| Crystal | Space group | Case | Method | Remark | Result |
|---|---|---|---|---|---|
| MnFe$_{4}$Co$_{2}$Ni | I4/mmm, tetragonal | neutral Ni vacancy defect ($\mathrm{Vac_{Ni}}$), 32-site supercell, all Δμ = 0 relative to the elemental phases | PET-OMat-S (machine-learned potential) | - | ΔE$_{f}$ 1.45 eV |
| Hg$_{3}$SSe$_{2}$ | Cmc2$_{1}$, orthorhombic | (100)-oriented surface, film 19.2 angstroms in thickness | r²SCAN | - | valence band maximum below the vacuum level 5.56 eV |
| ZrFeZn4 | F-43m | - | HSE | - | theoretical widest band gap in the vicinity of the Fermi level 0.390 eV; theoretical highest occupied to lowest unoccupied eigenvalue gap 0.390 eV |
| Mo$_{2}$Si | P$\bar{3}$1m, trigonal | - | r²SCAN | - | formation energy per atom 0.28 eV atom⁻¹ |
| Y$_{2}$OBr$_{2}$ | C2/m, monoclinic | - | rVV10 | without LO-TO splitting | highest-frequency Γ mode without LO–TO splitting 467 1/cm |
| Sc$_{5}$SiS$_{4}$ | I4/m, tetragonal | Ni atom occupying a Si lattice site ($\mathrm{Ni_{Si}}$), site fraction 1/4 | HSE | - | electronic DOS in a window of about ±0.4 eV centered on the Fermi energy 0.317 states/eV per atom |
| In$_{3}$SnBi | C2/m, monoclinic | (100)-oriented surface, film 11.4 angstroms in thickness | HSE12s+SOC | doubtful: it includes the strain energy of another functional's geometry | E$_{surf}$ 0.29 J/m² |
| LaY$_{2}$Ga$_{3}$N$_{6}$ | C2, monoclinic | - | PET-OMAD-S (machine-learned potential) | - | polycrystalline transverse sound velocity 2.859 km/s; elastic-constant Debye temperature T$_{D}$ 395.8 K |